First-principles data

Ca2GeS4 [P21/m] / SCAN+rVV10 / computed E_g 2.57 eV
triclinic AlGa3Ge4O14 [P1, no. 1] / GGA-PBEsol / computed E_g 2.92 eV
tetragonal AgCuPS4 [I-4, no. 82], under biaxial strain of -1.5% in the (001) plane / r²SCAN / computed E_g 0.00 eV
tetragonal MnCuCo4Sn2 [P4/mmm, no. 123], under biaxial strain of -0.75% in the (001) plane / HISS (remark: doubtful: it relaxed to a cell whose proportions differ from the given one's by over 8%) / computed E_g 0.00 eV
monoclinic Hf2ReS3Se3 [Cm, no. 8] / GGA-PBEsol / computed E_g 0.00 eV
rhombohedral Sr3Bi2O8 [R-3m, no. 166], cell parameters taken from Sr3V2O8 / evGW0@PBEsol / computed E_g 3.32 eV
orthorhombic Ag2PbSe3 [Cmc21, no. 36] / r²SCAN / computed E_g 0.00 eV
Fe3Al [Fm-3m] / LDA (VWN) / computed E_g 0.00 eV; vs expt.: band gap 0 eV (metallic, no gap)
tetragonal Zr5GaSn2 [I4/mcm, no. 140] / r²SCAN / computed E_g 0.00 eV
monoclinic Cs3RhF6 [C2/m, no. 12], -2% [010] uniaxial strain / mBJ / computed E_g 3.87 eV
tetragonal TaPt6Ga [P4/mmm, no. 123] / WC / computed E_g 0.00 eV
TaTiIr10 [Pmmm], +1% biaxial strain in the (001) plane / r²SCAN / computed E_g 0.00 eV
hexagonal Co3Si [P63/mmc, no. 194], +3% [1-100] uniaxial strain / HSE / computed E_g 0.00 eV; vs expt.: unstrained Co3Si (phase not stated): band gap 0 eV (metallic, no gap)
monoclinic Ga5Al3As8 [Cm, no. 8], 4 GPa / PBE0@PBE / computed E_g 2.42 eV
trigonal CoAuCu4Sn6 [P-3m1, no. 164] / HSE / computed E_g 0.00 eV
hexagonal V2NbSe4Te2 [P-6m2, no. 187] / DFT-LDA / computed E_g 0.00 eV
trigonal RaSb2O6 [P-31m, no. 162] / r²SCAN / computed E_g 3.53 eV
orthorhombic Ta3Nb2W3 [Immm, no. 71] / HISS / computed E_g 0.00 eV
tetragonal Ca2ZrS2Se2 [I4/mmm, no. 139], 1 GPa / HSE / computed E_g 0.53 eV
PdFeOTe [Pmmn], spins 90° spiral / HSE / computed E_g 0.00 eV
stannite CZGeS, +3% [001] uniaxial strain / r²SCAN / computed E_g 0.77 eV; vs expt.: unstrained Cu2ZnGeS4 (stannite, I-42m): band gap 2.25 eV (300 K, direct)
C14H26PdO6 [P-1] / rVV10 / computed E_g 2.31 eV
rhombohedral CaY3Al8 [R3m, no. 160] / r²SCAN / computed E_g 0.00 eV
θ-Al2Cu [I4/mcm] / HSE / computed E_g 0.00 eV; vs expt.: band gap 0 eV (Al2Cu type, a metal, no gap)
MoTlOCl4 [C2] / HSE / computed E_g 1.71 eV
trigonal ScAgSe2 [P-3m1, no. 164], under biaxial strain of +1.5% in the (10-10) plane / DFT-LDA / computed E_g 0.48 eV
Ca4Ni4Si3Ge [R3], +1.5% biaxial strain in the (0001) plane / OFR2 / computed E_g 0.00 eV
Ga4NAs2P [R3m] / DFT-LDA / computed E_g 0.00 eV
tetragonal SrLaAu4Sn4 [P4mm, no. 99] / DFT-LDA / computed E_g 0.00 eV
Sc2GaF9 [P-3m1], -2.4% uniaxial strain along [0001] / GGA-PBEsol / computed E_g 6.55 eV
monoclinic AuSe (gold monoselenide) [C2/c, no. 15] / LAK / computed E_g 0.00 eV; vs expt.: AuSe (β, C2/m): band gap 0.7 eV (bulk)
Co3Pt2Al3 [R-3m], on the lattice of Co3Pt2Ni3 / SCAN+rVV10 / computed E_g 0.00 eV